Computed values

## rhombohedral NiMnSTe (space group R3m), 2D slab, 3-layer
LDA results
magnetic moment: 0.83 μ_B/atom

## tetragonal MoSrF6 (space group I4/m), (110)-oriented surface, 4.3 Å thick
AM05 results
magnetic moment: 0.25 μ_B/atom

## Cd2CuP2O8 (space group P-1), (001) surface, 6.5 Å film
r²SCAN results
magnetic moment: 0.08 μ_B/atom

## trigonal CrTa2Ba3O9 (space group P-3m1)
r²SCAN results
magnetic moment: 0.13 μ_B/atom

## orthorhombic Au5Re (space group Amm2)
HSE06 results
magnetic moment: 0.46 μ_B/atom

## Rh4Ni (space group Immm), (001) surface, 6.6 Å film
PBEsol results
remark: doubtful
magnetic moment: 0.26 μ_B/atom

## tetragonal CuNi2 (space group I41/amd)
r²SCAN results
magnetic moment: 0.38 μ_B/atom

## cubic InZn3Co4Ir4Hf4 (space group P-43m)
r²SCAN results
magnetic moment: 0.12 μ_B/atom

## tetragonal ordered Co5Mo0.5W0.5Si4 (space group I4/mmm)
r²SCAN results
magnetic moment: 0.42 μ_B/atom

## M-fergusonite NbTbO4
r²SCAN results
magnetic moment: 1.00 μ_B/atom

## monoclinic TlMoOCl4 (space group C2), 2D slab, 2-layer
HSE06 results
magnetic moment: 0.14 μ_B/atom

## tetragonal NiFe2As (space group I4/mmm), (100)-oriented surface, 3.5 Å thick
r²SCAN results
magnetic moment: 1.68 μ_B/atom